Calculated properties

r2SCAN predicts that As1 Ga3 In1 N1 P2 [Pmm2, orthorhombic] (+1.5% equibiaxial strain in (001)) has a lowest optical phonon at the zone centre (negative if imaginary) of 80.58 cm⁻¹.
HSE06 predicts that SrCoO6Cl [P312] has a volume of 11.5 Å³/atom.
HSE06 gives As4 Cd3 P4 Zn1 [P1, triclinic] a density of 4.983 g/cm³, a mean distance to the nearest neighbour of 2.402 Å, a lattice constant a of 5.893 Å, a lattice constant b of 6.037 Å, a lattice constant c of 8.705 Å and a mean distance from Cd to its 4 nearest neighbours of 2.673 Å.
r2SCAN predicts that Au1 Bi2 Ga1 [R3m, rhombohedral] (under 3 GPa pressure) has a density of states within about 0.2 eV of the Fermi level of 0.467 states/eV per atom and a mean Fermi velocity of 6.566 10⁵ m/s.
r2SCAN predicts that Co1 Mo1 N2 [P6_3/mmc, hexagonal] has a volume of 9.6 Å³/atom.
PBEsol predicts that CaZn7O8 [P3m1] has an elastic Debye temperature of 373.2 K.
r2SCAN predicts that Ti2Ni2GeSi [R3m] has an energy of formation of -0.79 eV/atom.
PBEsol gives CsCl-type FeV (-3% equibiaxial strain in (001)) a lowest optical phonon at the zone centre (negative if imaginary) of 213.0 cm⁻¹.
BLYP predicts that F6 Mo1 Sr1 [P312, trigonal] (+0.8% equibiaxial strain in (11-20)) has a net moment of 0.25 μB/atom.
MACE-MPA-0 (machine-learned potential) gives Sn2 Y1 Zn1 [P4/nmm, tetragonal] (-1% equibiaxial strain in (001)) a volume of 23.3 Å³/atom.
HSE06 gives Cs2SrMgBi2 [P-4m2] (remark: without LO-TO splitting) a top optical phonon of 178 cm-1.
PET-OMat-S (machine-learned potential) gives Ag2 Ba1 O2 [I4_1/amd, tetragonal] a volume of 19.3 Å³/atom.